crystal, theory, remark, result
interface of In₀.₁₈₇₅Ga₀.₈₁₂₅N with In₀.₁₂₅Al₀.₆₂₅Ga₀.₂₅N grown on GaN(101̄0), HSE06+SOC, -, electron barrier from the first layer into the second 0.776 eV; calculated first layer's gap 2.48 eV; calculated second layer's gap 3.74 eV
Zn0.625Cd0.375S0.125Se0.875/ZnSe on GaAs(110), HSE06+SOC, -, electron barrier from the first layer into the second 0.319 eV; hole barrier from the first layer into the second 0.103 eV; calculated first layer's gap 1.90 eV; calculated second layer's gap 2.32 eV
interface of Si₀.₁₅₆₂₅Ge₀.₇₅Sn₀.₀₉₃₇₅ with Ge grown on Ge(001), HSE06+SOC, -, electron barrier from the first layer into the second -0.0235 eV; hole barrier from the first layer into the second 0.0527 eV; calculated first layer's gap 0.687 eV; calculated second layer's gap 0.716 eV
interface of In₀.₁₂₅Ga₀.₈₇₅P with Al₀.₈₇₅Ga₀.₁₂₅As₀.₆₂₅P₀.₃₇₅ grown on GaP(001), HSE06+SOC, -, electron barrier from the first layer into the second -0.432 eV; hole barrier from the first layer into the second 0.0922 eV; calculated first layer's gap 2.11 eV; calculated second layer's gap 1.77 eV
interface of GaSb with In₀.₃₁₂₅Ga₀.₆₈₇₅Sb grown on GaSb(001), HSE06+SOC, -, electron barrier from the first layer into the second -0.116 eV; hole barrier from the first layer into the second -0.122 eV; calculated first layer's gap 0.589 eV; calculated second layer's gap 0.351 eV
interface of In₀.₂₅Al₀.₇₅As with In₀.₁₂₅Al₀.₈₇₅As grown on GaAs(001), HSE06+SOC, -, electron barrier from the first layer into the second -0.0307 eV; hole barrier from the first layer into the second 0.109 eV; calculated first layer's gap 1.79 eV; calculated second layer's gap 1.87 eV
interface of In₀.₁₂₅Ga₀.₈₇₅As with Al₀.₇₅Ga₀.₂₅As grown on In₀.₁₂₅Al₀.₈₇₅As(001), HSE06+SOC, -, electron barrier from the first layer into the second 0.456 eV; hole barrier from the first layer into the second 0.409 eV; calculated first layer's gap 1.02 eV; calculated second layer's gap 1.89 eV
interface of InAs₀.₈₇₅P₀.₁₂₅ with In₀.₃₇₅Ga₀.₆₂₅As grown on InAs₀.₃₇₅P₀.₆₂₅(001), HSE06+SOC, -, electron barrier from the first layer into the second 0.0727 eV; hole barrier from the first layer into the second -0.0751 eV; calculated first layer's gap 0.438 eV; calculated second layer's gap 0.436 eV
interface of Zn₀.₁₈₇₅Cd₀.₈₁₂₅Se with Cd₀.₅Mg₀.₅S grown on InP(001), HSE06+SOC, -, electron barrier from the first layer into the second 0.611 eV; hole barrier from the first layer into the second 0.951 eV; calculated first layer's gap 1.46 eV; calculated second layer's gap 3.02 eV
interface of In₀.₁₈₇₅Al₀.₁₂₅Ga₀.₆₈₇₅As with Al₀.₂₅Ga₀.₇₅As₀.₆₂₅P₀.₃₇₅ grown on GaAs(001), HSE06+SOC, -, electron barrier from the first layer into the second 0.353 eV; hole barrier from the first layer into the second 0.265 eV; calculated first layer's gap 1.23 eV; calculated second layer's gap 1.85 eV
ZnSe/ZnS0.5625Te0.4375 on ZnSe(001), HSE06+SOC, -, electron barrier from the first layer into the second 0.324 eV; hole barrier from the first layer into the second -0.450 eV; calculated first layer's gap 2.32 eV; calculated second layer's gap 2.20 eV
interface of In₀.₀₆₂₅Ga₀.₉₃₇₅As with In₀.₃₇₅Al₀.₅Ga₀.₁₂₅As grown on In₀.₂₅Al₀.₇₅As(001), HSE06+SOC, -, electron barrier from the first layer into the second 0.283 eV; hole barrier from the first layer into the second 0.298 eV; calculated first layer's gap 0.945 eV; calculated second layer's gap 1.53 eV
interface of InAs with In₀.₈₇₅Ga₀.₁₂₅As₀.₆₂₅Sb₀.₃₇₅ grown on GaSb(001), HSE06+SOC, a layer has next to no gap, electron barrier from the first layer into the second 0.144 eV; hole barrier from the first layer into the second -0.378 eV; calculated first layer's gap 0.263 eV; calculated second layer's gap 0.0288 eV
interface of GaAs with MgSe grown on In₀.₃₂Ga₀.₆₈As(110), HSE06+SOC, this method failed a lab check: barrier for electrons, electron barrier from the first layer into the second 0.765 eV
interface of β-Al₁.₂₅In₀.₅Ga₀.₂₅O₃ with β-Ga₂O₃ grown on β-Ga₂O₃(010), a dielectric-dependent hybrid+SOC, -, electron barrier from the first layer into the second -0.429 eV; calculated first layer's gap 5.59 eV; calculated second layer's gap 5.04 eV
GaN/In0.1875Al0.125Ga0.6875N on GaN(10−10), HSE06+SOC, -, electron barrier from the first layer into the second -0.322 eV; calculated first layer's gap 3.22 eV; calculated second layer's gap 2.79 eV